Calculated properties

crystal & case & functional & remark & O K-edge absorption threshold (taken at a cross-section of 0.25 Mb) [eV] & O K-edge XAS centroid (528–548 eV) [eV] & photon energy of the 1st of 3 absorption maxima at the oxygen K edge [eV] & energy position of oxygen K-edge XANES peak 2 of 3 [eV] & hν at O K-edge XAS peak 3 of 3 [eV] \\
\hline
a-In-Zn-O (cation ratio In:Zn = 2:1) & O atom (neighbours Zn at 2.01 Å (which has 4 O), In at 2.03 Å (4 O), In at 2.17 Å (6 O), In at 2.23 Å (6 O); 3.92 Å from the defect) at an O vacancy (charge +2; the missing O was bonded to 3 In and 1 Zn; nearest metals In at 2.3 Å, Zn at 2.4 Å, In at 2.7 Å, In at 2.8 Å and In at 3.0 Å), smeared by 1 eV, energy axis anchored to the peak position measured for ZnO & LAK with a full core hole on r2SCAN geometries & such values missed their lab check; a learned potential made the glass; includes a lasting rearrangement of the glass & 531.53 & 538.25 & 534.7 & 537.3 & 541.1 \\